Computed values

crystal & space group & theory & ρ [g/cm^3] & ΔE vs. competing phases [meV atom⁻¹] & cohesive energy of the solid [eV atom⁻¹] & DOS(E$_F$) [per eV per atom] \\
\hline
RbMg2Bi2 & I4/mmm & r2SCAN+rVV10 & 5.62 & 33 & 2.37 & 0.57 \\